Simulation summary

## As2Se3 in the amorphous state, reaction As-Se + H2 → As-H + H-Se of one molecule with one As-Se bond, at the transition state, at one 2.52 Å As–Se bond picked for a low product, with the attacked As bonded to 3 Se, and the leaving Se to 2 As at 87° to the bond
r²SCAN+rVV10 results
remark: a learned potential made the glass
Bader charge of the attacked As: 0.60 e
Bader charge of the leaving Se: -0.33 e
Bader charge of the molecule's attacking H: -0.19 e
Bader charge of the transferred H: 0.08 e